{"compound": "perovskite SrZrO3", "system": "(110) film at +2% biaxial strain, space group Pnma, pseudocubic axes a ≤ b, single domain at 0 K and fixed strain", "method": "DFT-PBEsol", "remark": "not checked against measurements", "lowest principal static permittivity": 36.6, "middle principal static permittivity": 39.4, "highest principal static permittivity": 61.9}
{"compound": "amorphous phase of In-Ga-Zn-O with 2:1:1 cation stoichiometry", "system": "In atom (bonded to 6 O; 3.24 Å from the defect) at an O vacancy holding two H (charge 0; as two H on metals; the missing O was bonded to 1 In, 1 Ga and 1 Zn; nearest metals Zn at 1.5 Å, Ga at 2.0 Å, In at 2.2 Å, Ga at 2.8 Å and Zn at 3.7 Å)", "method": "HSE06 on r2SCAN geometries", "remark": "such values missed their lab check, which had only other elements; a learned potential made the glass", "quadrupole coupling C_Q of ¹¹⁵In [MHz]": 204}
{"compound": "rutile TiO2", "system": "Fe_Ti center, charge +2, spin 2, about Cs symmetry, nucleus: O with 1 Fe at 1.90 Å and 2 Ti at 2.21 to 2.23 Å, 1.9 Å from the atom with the most spin", "method": "r2SCAN on HSE06 geometries", "quadrupole coupling eQVzz/h of ¹⁷O [MHz]": -8.18, "net spin on the atom (in its Voronoi cell) [electrons]": 0.678}
{"compound": "MgO", "space_group": "Fm-3m", "system": "Mg knock-on, [-0.1 0.11 -1] recoil in a 184-atom cell at 0 K, 6-fold O coordination, launched 8° from the vector to a bonded neighbour, initial line of flight passing 0.3 Å from the O atom 2.1 Å ahead", "method": "r2SCAN molecular dynamics", "greatest kinetic energy of any other atom (after a recoil of 61.6 eV) [eV]": 37.4, "greatest kinetic energy of any other atom (after a recoil of 74 eV) [eV]": 45.5, "greatest kinetic energy of any other atom (after a recoil of 88.7 eV) [eV]": 54.6, "greatest kinetic energy of any other atom (after a recoil of 97.2 eV) [eV]": 60.1, "greatest kinetic energy of any other atom (after a recoil of 106 eV) [eV]": 65.3}
{"compound": "BuOH adsorbed on α-cristobalite SiO2(101) with 4.9 single silanols per nm²", "system": "undissociated, 0.61 molecules/nm²", "method": "rev-vdW-DF2//r2SCAN+rVV10", "remark": "the same calculation in r2SCAN+rVV10 missed its lab check", "adsorption energy (negative if bound) [eV]": -0.92}
{"compound": "Hf–O bond cleavage by F⁻ in the hafnium silicate cluster model Hf(OH)3-OSi(OH)3 in aqueous solution", "system": "extra explicit waters: 3, etchant: 1 M, path: new group binds to the metal first", "method": "ωB97M-V/C-PCM//B3LYP-D4", "remark": "this method missed its lab check; the change with temperature is unreliable; the metal has fewer neighbors than in many solids, so may react far more easily than its film; the metal may hold too few waters; ωB97M-V's barriers on metals are below measured ones; forms with a further bridge, which can be much lower, were left out", "log10 of the Eyring rate per bond in s⁻¹ (80 °C, 1 mol/L of etchant)": 3.7}
{"compound": "monoclinic HfO2", "system": "Ti_Hf center, charge +1, spin 1/2, about C1 symmetry, nucleus: O with 3 Hf at 2.03 to 2.18 Å, 2.76 Å from the atom with the most spin", "method": "PBEsol on HSE06 geometries", "isotropic ¹⁷O hyperfine coupling a [MHz]": -4.63, "axial ¹⁷O hyperfine coupling b (A∥ = a + 2b) [MHz]": -9.44, "net spin on the atom (in its Voronoi cell) [electrons]": 0.060}
{"compound": "alpha-Al2O3", "space_group": "R-3c", "system": "Mo on Al's site, charge +3", "method": "DFT-HSE06", "on-site force constant of Mo (softest direction) [eV/Å²]": 38.3, "on-site force constant of Mo (intermediate direction) [eV/Å²]": 46.6, "on-site force constant of Mo (stiffest direction) [eV/Å²]": 46.6}
{"compound": "reactant complex of the gas-phase oxidative addition Ir(EtCp) + CH3CH2I → Ir(C2H5)(EtCp)I", "system": "total spin 1", "method": "ωB97X-D3(BJ)", "C-I distance (bond that the reaction breaks) [Å]": 2.14, "C-I Mayer bond order (bond that the reaction breaks)": 0.97, "Ir-C distance (bond that the reaction forms) [Å]": 3.72, "Ir-C Mayer bond order (bond that the reaction forms)": 0.03, "Ir-I distance (bond that the reaction forms) [Å]": 2.54, "Ir-I Mayer bond order (bond that the reaction forms)": 0.72}
{"compound": "gas-phase reaction HfI(NMe2)3 → HfI(NMe2)2 + NMe2", "method": "a collision-limit estimate on ωB97M(2)//PBE0-D3(BJ)", "remark": "not checked against measurements", "log10 of an upper bound on the high-pressure rate constant in s⁻¹ (200 °C)": -25.4, "log10 of an upper bound on the high-pressure rate constant in s⁻¹ (300 °C)": -17.4, "log10 of an upper bound on the high-pressure rate constant in s⁻¹ (400 °C)": -11.7}
{"compound": "non-crystalline In-Ga oxide of metal composition In:Ga = 3:1", "system": "O atom (neighbours Ga at 1.86 Å (which has 5 O), In at 2.07 Å (5 O), In at 2.17 Å (6 O)), quenched, defect-free, sample ID 4, 1 eV broadening applied, energy calibrant: measured ZnO peak", "method": "r2SCAN with a full core hole", "remark": "not checked against measurements; a learned potential made the glass", "peak cross-section of the O K-edge absorption (1st of 4 peaks) [Mb]": 0.90, "peak cross-section of the O K-edge absorption (2nd of 4 peaks) [Mb]": 0.91, "peak cross-section of the O K-edge absorption (3rd of 4 peaks) [Mb]": 0.70, "peak cross-section of the O K-edge absorption (4th of 4 peaks) [Mb]": 0.57}
{"compound": "interstitial H in amorphous In-Ga oxide (In:Ga = 1:5)", "system": "charge -1, as a hydroxyl whose O is bonded to Ga at 1.83 Å, with the next O 1.76 Å from H", "method": "DFT-r2SCAN", "remark": "a learned potential made the glass; this method's wavenumbers just missed their lab check", "harmonic O-H stretch wavenumber [cm-1]": 3324, "O-H bond length [Å]": 0.983, "Bader charge of H [e]": 0.59}
{"compound": "H-covered Si(001)-2×1", "system": "neutral Pb atom on Si's site, 2.36 nm² cell", "method": "HSE06-D3(BJ)//r2SCAN+rVV10", "remark": "its k-points omit Γ, so the gap may be too wide", "theoretical gap of the thin slab with its surface states (with Pb in the sixth atomic layer) [eV]": 1.76, "highest occupied level of the slab (with Pb in the sixth atomic layer, relative to vacuum) [eV]": -5.23, "lowest unoccupied level of the slab (with Pb in the sixth atomic layer, relative to vacuum) [eV]": -3.48, "theoretical gap of the thin slab with its surface states (with Pb in the ninth atomic layer) [eV]": 1.75, "highest occupied level of the slab (with Pb in the ninth atomic layer, relative to vacuum) [eV]": -5.22, "lowest unoccupied level of the slab (with Pb in the ninth atomic layer, relative to vacuum) [eV]": -3.48}
{"compound": "LuNi4B", "space_group": "P6/mmm", "method": "r2SCAN with spin–orbit coupling", "remark": "not checked against measurements", "electron-phonon coupling constant λ": 0.240, "transport electron-phonon coupling constant λ_tr (along a)": 0.226, "transport electron-phonon coupling constant λ_tr (along c)": 0.243, "logarithmic average phonon energy ω_log [meV]": 18.1}
{"compound": "the reaction MoCp2* → Mo(cyclo[CCHCHCHCH])(Cp)* + H* on Si-terminated tetragonal MoSi2(112)", "method": "rev-vdW-DF2", "remark": "this method missed its lab check; the barrier may be too low, as DFT didn't follow the whole path", "activation barrier from the adsorbed reactant [eV]": 1.37}
{"compound": "amorphous phase of In-Ga-Zn-O with 3:1:1 cation stoichiometry", "system": "In atom (neighbours O at 2.10, 2.13, 2.15, 2.17 and 2.44 Å; nearest metal Zn at 2.90 Å; 2.28 Å from the defect) at an O vacancy (charge +2; the missing O was bonded to 4 In; nearest metals In at 2.3 Å, In at 2.4 Å, In at 2.5 Å, In at 2.6 Å and In at 3.6 Å)", "method": "HSE06 on r2SCAN geometries", "remark": "such values missed their lab check, which had only other elements; a learned potential made the glass", "quadrupole coupling C_Q of ¹¹⁵In [MHz]": -229, "field-gradient asymmetry η": 0.42}
{"compound": "gaseous N2H2", "system": "name: diazene", "method": "binary-encounter-Bethe (BEB) theory on Hartree-Fock orbitals with an ωB97M-V threshold", "remark": "not checked against measurements", "total electron-impact ionization cross section at 12 eV [Å²]": 0.169, "total electron-impact ionization cross section at 15 eV [Å²]": 0.488, "total electron-impact ionization cross section at 20 eV [Å²]": 1.20, "total electron-impact ionization cross section at 30 eV [Å²]": 2.46, "total electron-impact ionization cross section at 50 eV [Å²]": 3.67, "total electron-impact ionization cross section at 70 eV [Å²]": 4.04}
{"compound": "phosphosilicate glass with one P to eight Si (modelled as Si32P4O74)", "system": "reaction Si-O + HF → Si-F + H-O of one molecule with one Si-O bond, mean over 3 typical bonds", "method": "r2SCAN+rVV10", "remark": "barely checked against measurements; the glass is a bond-switching model; probably about 0.2 eV too low, to judge by coupled cluster on molecules; at some sites a higher saddle may lie on the way", "transition-state energy (relative to the free gas and the empty glass) [eV]": 1.14, "activation barrier (from the molecule's lowest state beside the bond) [eV]": 1.69}
{"compound": "first intermediate in the aqueous cleavage of the Ge-Ge bond of GeH(GeH3)F-GeH3 (a cluster model of germanium) by HF2⁻", "system": "3 further explicit waters, etchant at 1 mol/L, associative path; at this point: adduct", "method": "ωB97M-V/SMD//B3LYP-D4", "Ge-Ge Wiberg bond order (bond to the leaving group)": 0.97, "intrinsic atomic orbital charge on the central Ge [e]": 0.61, "intrinsic atomic orbital charge on the leaving Ge [e]": 0.27}
{"compound": "CoSi2", "space_group": "Fm-3m", "system": "Cu_i migration", "method": "PBEsol on r2SCAN geometries", "remark": "not checked against measurements; a lower, disordered structure isn't counted", "migration barrier (in all three dimensions) [eV]": 2.95, "solution energy at the highest saddle (against bulk Cu) [eV]": 3.47, "energy of the true interstitial above the lowest form, where it takes a host atom's site [eV]": 0.26, "migration barrier as a true interstitial, never resting on a host atom's site [eV]": 4.02}
{"compound": "Si–Ge bond oxidation in SiH3-GeH3 (SiGe cluster model) by aqueous H2O2", "system": "3 more waters included explicitly, 1 mol dm⁻³ etchant, oxidation proceeds stepwise", "method": "ωB97M-V/SMD//B3LYP-D4", "remark": "this method missed its lab check; ωB97M-V's barriers for Ge and SiGe are far above those from measured etch rates", "Gibbs energy barrier at 25 °C (largest rise from the reactants or any minimum reached first) [kJ/mol]": 137.0, "log10 of the Eyring rate per bond in s⁻¹ (25 °C, 1 mol/L of etchant)": -11.2, "log10 of the second-order Eyring rate constant per bond in L mol⁻¹ s⁻¹ (25 °C, dilute limit)": -11.2}
{"compound": "Rh atom dissolved interstitially in amorphous Cu50Zr50", "system": "atom relaxed after insertion at the largest voids, unweighted mean over sites", "method": "DFT-r2SCAN", "remark": "not checked against measurements; a learned potential made the glass", "solution energy (against bulk Rh) [eV]": -1.19}
{"compound": "clean Mo(110)", "system": "reaction Mo(NMe2)4 → C8H23MoN4* + H* (by C-H scission; Mo(NMe2)4 = tetrakis(dimethylamido)molybdenum), A = 1.12 nm², P = 10 Pa", "method": "transition-state theory on rev-vdW-DF2//r2SCAN+rVV10", "remark": "this method missed its lab check on sticking probabilities; other bonds change too; the adsorbed molecule has a nearly broken bond; with estimated vibrations", "log10 of the net rate per site in s⁻¹, ignoring competing reactions (150 °C)": 4.2, "log10 of the net rate per site in s⁻¹, ignoring competing reactions (250 °C)": 4.1, "log10 of the net rate per site in s⁻¹, ignoring competing reactions (350 °C)": 4.1, "log10 of the net rate per site in s⁻¹, ignoring competing reactions (450 °C)": 4.1}
{"compound": "N(CH3)3 overlayer on Ru(0001)", "system": "surface cell area 1.02 nm²", "method": "rev-vdW-DF2", "work function (1.0 per nm²) [eV]": 4.12, "mean Bader charge per adsorbate (1.0 per nm²) [e]": 0.08, "work function (2.0 per nm²) [eV]": 3.41, "mean Bader charge per adsorbate (2.0 per nm²) [e]": 0.03, "work function (2.9 per nm²) [eV]": 2.95, "mean Bader charge per adsorbate (2.9 per nm²) [e]": 0.00}
{"compound": "bixbyite Y2O3", "system": "Ge_Y center, lattice site of multiplicity 8 and Wyckoff letter a, bonded to 6 O, bond lengths averaging 2.28 Å", "method": "r2SCAN with HSE06 band edges", "remark": "such peaks were too low in GaN; this method missed its lab check on levels", "emission peak if radiative (hole capture at charge -1) [eV]": 1.85}
{"compound": "Cl* + H2O* → OH* + HCl* on Al-terminated RuAl(100)", "method": "optB88-vdW//rev-vdW-DF2", "remark": "the same calculation in rev-vdW-DF2 missed its lab check; a lower minimum lies just before the saddle", "activation barrier from the separately adsorbed reactants [eV]": 0.92}
{"compound": "[Fe(C2H6O7P2)(H2O)4] dissolved in water", "system": "octahedral, quintet, ligand bound by 2 phosphoryl O, protonated at alcohol O and phosphoryl O ×2; ligand, in any protonation state: 1-hydroxyethane-1,1-diphosphonate", "method": "ωB97M-V/SMD//B3LYP-D4 with 12 explicit outer waters", "total intrinsic atomic orbital charge on the outer waters [e]": 0.13}
{"compound": "Ta5/Cu(100)", "system": "most stable structure located, not reacted with the substrate", "method": "r2SCAN+rVV10", "remark": "this method missed its lab check", "binding energy per atom against isolated adatoms (positive if bound) [eV]": 1.89, "energy to detach one atom as an isolated adatom [eV]": 2.09, "energy per atom relative to the bulk metal [eV]": 1.82, "binding energy per atom against free atoms (positive if bound) [eV]": 6.49, "energy to split into adsorbed clusters of 3 and 2 atoms [eV]": 2.70}
{"compound": "gaseous SiMe(NCO)", "system": "name: (isocyanato)(methyl)silicon", "method": "PBE0-D3(BJ)//ωB97X-D3(BJ)", "remark": "not checked against measurements", "vertical ionization energy [eV]": 8.55, "adiabatic ionization energy [eV]": 8.14, "vertical electron affinity [eV]": 0.80, "adiabatic electron affinity [eV]": 0.98, "anion vertical detachment energy [eV]": 1.16}
{"compound": "the gas-phase ion-pair formation e⁻ + SiHMe(OEt)2 → SiHMe(OEt)⁺ + OEt⁻ + e⁻", "method": "ωB97M-V//ωB97X-D3(BJ)", "remark": "not checked against measurements", "thermochemical threshold energy at 0 K [eV]": 9.77}
{"compound": "In–N bond cleavage in InCl2(H2O)-NH2 (a cluster model of InN) by OH⁻ in aqueous solution", "system": "3 additional explicit water molecules, 1 M etchant, hydrolysis", "method": "ωB97M-V/SMD//B3LYP-D4", "remark": "this method missed its lab check; the change with temperature is unreliable; the metal has fewer neighbors than in many solids, so may react far more easily than its film; the metal may hold too few waters; ωB97M-V's barriers on metals are below measured ones", "Gibbs energy barrier at 80 °C (largest rise from the reactants or any minimum reached first) [kJ/mol]": 41.7, "log10 of the Eyring rate per bond in s⁻¹ (80 °C, 1 mol/L of etchant)": 6.7}
{"compound": "underdense amorphous InGaZnO4 of density 4.75 g/cm³", "system": "Ga atom (bonded to 4 O; 3.03 Å from the defect) at interstitial H (charge -1; as a hydroxyl; nearest metals Ga at 2.4 Å, In at 2.5 Å, In at 2.6 Å, In at 2.8 Å and Ga at 3.0 Å)", "method": "LAK on r2SCAN geometries", "remark": "such values missed their lab check; a learned potential made the glass; it may ionize in a larger cell; metals trap two of the electrons, and in HSE06 such forms are almost never as stable as charge +1; the sign means little, as η is near 1", "quadrupole coupling C_Q of ⁷¹Ga [MHz]": -21.4}